Relaxed structures from a DFT study of Al on Ge's site next to interstitial Li in Ge (Fd-3m); at the measured lattice

They can include metastable forms, forms that only their symmetry keeps from distorting, and reference structures, such as a clean host or a free molecule. Many lattices were held, and may come from another functional. Learned potentials proposed many of the starting structures, and made any amorphous part.

A supercell with the defect (1 Al, 63 Ge and 1 Li atoms), relaxed in r2SCAN:
65
Lattice="-11.3141 0.0001 0 -0.0001 11.3155 0 0 0 -11.3156" pbc="T T T"
Ge -10.615 0.71 -10.614
Ge -4.931 0.726 -10.627
Ge -7.773 3.538 -10.606
Ge -10.599 6.373 -10.608
Ge -4.947 6.357 -10.614
Ge -7.819 9.153 -10.571
Ge -2.119 9.199 -10.606
Ge -2.075 3.582 -10.548
Ge -6.36 2.109 -9.205
Ge -0.683 2.139 -9.177
Ge -9.191 4.951 -9.195
Ge -3.518 4.974 -9.177
Ge -6.352 7.768 -9.187
Ge -0.707 7.781 -9.195
Ge -9.204 10.62 -9.187
Ge -3.548 10.613 -9.205
Ge -7.773 0.714 -7.784
Ge -2.123 0.709 -7.793
Ge -10.596 3.538 -7.765
Ge -4.948 3.534 -7.793
Ge -7.78 6.362 -7.778
Ge -2.12 6.376 -7.765
Ge -10.61 9.192 -7.778
Ge -4.943 9.199 -7.784
Ge -9.192 2.115 -6.373
Ge -3.524 2.133 -6.375
Ge -0.708 4.949 -6.359
Ge -6.35 4.957 -6.375
Ge -9.194 7.778 -6.365
Ge -3.542 7.78 -6.373
Ge -6.369 10.603 -6.373
Ge -0.701 10.622 -6.375
Ge -10.603 0.714 -4.953
Ge -4.948 0.709 -4.973
Ge -7.816 3.569 -4.987
Ge -4.943 6.369 -4.953
Ge -7.78 9.192 -4.953
Ge -2.089 9.156 -4.987
Ge -2.122 3.535 -4.941
Ge -10.609 6.362 -4.947
Ge -6.408 2.177 -3.585
Ge -3.48 10.564 -3.585
Ge -0.713 2.102 -3.538
Ge -3.555 4.945 -3.538
Ge -9.206 4.954 -3.524
Ge -6.37 7.775 -3.543
Ge -0.704 7.766 -3.524
Ge -9.197 10.602 -3.543
Ge -7.792 0.702 -2.121
Li -4.926 0.731 -2.1
Ge -2.13 0.706 -2.113
Ge -10.622 3.527 -2.116
Ge -4.951 3.527 -2.113
Ge -2.13 6.35 -2.116
Ge -7.782 6.366 -2.116
Ge -10.606 9.19 -2.116
Ge -4.955 9.181 -2.121
Ge -9.192 2.129 -0.703
Ge -6.366 4.95 -0.721
Ge -0.694 4.963 -0.69
Ge -9.198 7.774 -0.711
Ge -3.528 7.78 -0.703
Ge -0.708 10.606 -0.721
Al -3.448 2.209 -0.646
Ge -6.413 10.559 -0.637

A supercell with the defect (1 Al, 63 Ge and 1 Li atoms), relaxed in HSE06:
65
Lattice="-11.3141 0.0001 0 -0.0001 11.3155 0 0 0 -11.3156" pbc="T T T"
Ge -10.616 0.707 -10.612
Ge -4.931 0.726 -10.628
Ge -7.776 3.535 -10.603
Ge -10.599 6.373 -10.606
Ge -4.95 6.355 -10.612
Ge -7.812 9.16 -10.578
Ge -2.122 9.196 -10.603
Ge -2.072 3.585 -10.544
Ge -6.361 2.107 -9.205
Ge -0.685 2.135 -9.176
Ge -9.193 4.949 -9.193
Ge -3.522 4.973 -9.176
Ge -6.355 7.77 -9.189
Ge -0.708 7.779 -9.193
Ge -9.202 10.617 -9.189
Ge -3.55 10.612 -9.205
Ge -7.775 0.711 -7.783
Ge -2.126 0.706 -7.791
Ge -10.599 3.535 -7.763
Ge -4.951 3.531 -7.791
Ge -7.782 6.362 -7.778
Ge -2.122 6.373 -7.763
Ge -10.61 9.19 -7.778
Ge -4.946 9.197 -7.783
Ge -9.193 2.112 -6.373
Ge -3.526 2.132 -6.374
Ge -0.71 4.948 -6.358
Ge -6.352 4.957 -6.375
Ge -9.195 7.777 -6.364
Ge -3.545 7.778 -6.373
Ge -6.372 10.601 -6.371
Ge -0.7 10.621 -6.375
Ge -10.604 0.711 -4.951
Ge -4.95 0.707 -4.972
Ge -7.82 3.569 -4.988
Ge -4.946 6.368 -4.951
Ge -7.783 9.189 -4.95
Ge -2.088 9.152 -4.988
Ge -2.124 3.533 -4.938
Ge -10.612 6.36 -4.946
Ge -6.41 2.181 -3.588
Ge -3.476 10.562 -3.588
Ge -0.712 2.103 -3.538
Ge -3.555 4.946 -3.538
Ge -9.207 4.953 -3.523
Ge -6.37 7.776 -3.54
Ge -0.705 7.765 -3.522
Ge -9.196 10.602 -3.54
Ge -7.787 0.704 -2.123
Ge -2.126 0.702 -2.114
Li -4.882 0.775 -2.132
Ge -10.623 3.526 -2.114
Ge -4.954 3.532 -2.114
Ge -2.132 6.349 -2.114
Ge -7.784 6.365 -2.114
Ge -10.607 9.188 -2.114
Ge -4.953 9.185 -2.123
Ge -9.191 2.127 -0.703
Ge -6.37 4.948 -0.718
Ge -0.693 4.964 -0.69
Ge -9.197 7.775 -0.71
Ge -3.531 7.78 -0.703
Ge -0.709 10.602 -0.718
Al -3.445 2.212 -0.645
Ge -6.403 10.57 -0.649

A supercell with the defect (1 Al, 63 Ge and 1 Li atoms), relaxed in PBEsol:
65
Lattice="-11.3141 0.0001 0 -0.0001 11.3155 0 0 0 -11.3156" pbc="T T T"
Ge -10.615 0.71 -10.616
Ge -4.931 0.726 -10.634
Ge -7.773 3.538 -10.604
Ge -10.6 6.372 -10.608
Ge -4.947 6.357 -10.616
Ge -7.822 9.15 -10.567
Ge -2.119 9.199 -10.604
Ge -2.07 3.587 -10.539
Ge -6.358 2.108 -9.208
Ge -0.68 2.136 -9.176
Ge -9.192 4.951 -9.194
Ge -3.521 4.977 -9.176
Ge -6.351 7.768 -9.186
Ge -0.707 7.78 -9.194
Ge -9.204 10.621 -9.186
Ge -3.55 10.615 -9.208
Ge -7.772 0.714 -7.785
Ge -2.125 0.708 -7.794
Ge -10.596 3.537 -7.762
Ge -4.949 3.532 -7.794
Ge -7.781 6.362 -7.778
Ge -2.12 6.376 -7.762
Ge -10.61 9.191 -7.778
Ge -4.943 9.2 -7.785
Ge -9.191 2.113 -6.374
Ge -3.523 2.134 -6.375
Ge -0.709 4.949 -6.358
Ge -6.348 4.958 -6.376
Ge -9.194 7.778 -6.364
Ge -3.544 7.781 -6.374
Ge -6.369 10.603 -6.373
Ge -0.7 10.624 -6.376
Ge -10.602 0.714 -4.952
Ge -4.948 0.709 -4.972
Ge -7.82 3.572 -4.99
Ge -4.943 6.369 -4.952
Ge -7.78 9.192 -4.952
Ge -2.085 9.152 -4.99
Ge -2.123 3.534 -4.938
Ge -10.61 6.362 -4.947
Ge -6.41 2.181 -3.59
Ge -3.477 10.562 -3.59
Ge -0.714 2.1 -3.536
Ge -3.557 4.944 -3.536
Ge -9.208 4.954 -3.522
Ge -6.369 7.776 -3.542
Ge -0.704 7.764 -3.522
Ge -9.196 10.604 -3.542
Ge -7.787 0.702 -2.121
Li -4.923 0.734 -2.109
Ge -2.133 0.702 -2.113
Ge -10.624 3.524 -2.115
Ge -4.955 3.524 -2.113
Ge -2.133 6.348 -2.115
Ge -7.782 6.366 -2.115
Ge -10.606 9.19 -2.115
Ge -4.955 9.185 -2.121
Ge -9.188 2.13 -0.704
Ge -6.366 4.949 -0.721
Ge -0.694 4.963 -0.692
Ge -9.198 7.774 -0.712
Ge -3.528 7.784 -0.704
Ge -0.708 10.606 -0.721
Al -3.442 2.215 -0.646
Ge -6.415 10.557 -0.634

A supercell with the defect (1 Al, 63 Ge and 1 Li atoms), relaxed in RPBE:
65
Lattice="-11.3141 0.0001 0 -0.0001 11.3155 0 0 0 -11.3156" pbc="T T T"
Ge -10.614 0.71 -10.617
Ge -4.925 0.732 -10.639
Ge -7.773 3.539 -10.604
Ge -10.6 6.372 -10.608
Ge -4.947 6.357 -10.617
Ge -7.824 9.148 -10.565
Ge -2.119 9.199 -10.604
Ge -2.076 3.581 -10.545
Ge -6.356 2.108 -9.209
Ge -0.683 2.135 -9.177
Ge -9.192 4.951 -9.194
Ge -3.522 4.975 -9.177
Ge -6.35 7.767 -9.186
Ge -0.707 7.78 -9.194
Ge -9.205 10.622 -9.186
Ge -3.549 10.616 -9.209
Ge -7.77 0.714 -7.785
Ge -2.126 0.708 -7.794
Ge -10.597 3.538 -7.764
Ge -4.949 3.532 -7.794
Ge -7.781 6.362 -7.778
Ge -2.12 6.375 -7.764
Ge -10.61 9.192 -7.778
Ge -4.943 9.202 -7.785
Ge -9.192 2.112 -6.375
Ge -3.524 2.133 -6.373
Ge -0.709 4.949 -6.358
Ge -6.347 4.958 -6.375
Ge -9.194 7.778 -6.364
Ge -3.545 7.78 -6.375
Ge -6.368 10.604 -6.371
Ge -0.699 10.625 -6.375
Ge -10.602 0.714 -4.95
Ge -4.947 0.71 -4.969
Ge -7.822 3.575 -4.992
Ge -4.943 6.37 -4.95
Ge -7.78 9.192 -4.952
Ge -2.082 9.15 -4.992
Ge -2.123 3.535 -4.938
Ge -10.61 6.362 -4.947
Ge -6.411 2.183 -3.59
Ge -3.475 10.561 -3.59
Ge -0.716 2.1 -3.535
Ge -3.557 4.942 -3.535
Ge -9.209 4.954 -3.52
Ge -6.369 7.777 -3.541
Ge -0.704 7.763 -3.52
Ge -9.195 10.604 -3.541
Ge -7.784 0.702 -2.121
Li -4.922 0.735 -2.107
Ge -2.138 0.707 -2.109
Ge -10.624 3.524 -2.115
Ge -4.95 3.519 -2.109
Ge -2.133 6.347 -2.115
Ge -7.78 6.365 -2.117
Ge -10.607 9.192 -2.117
Ge -4.955 9.188 -2.121
Ge -9.188 2.129 -0.704
Ge -6.365 4.947 -0.721
Ge -0.696 4.961 -0.691
Ge -9.199 7.773 -0.714
Ge -3.528 7.784 -0.704
Ge -0.71 10.607 -0.721
Al -3.444 2.213 -0.648
Ge -6.415 10.558 -0.632
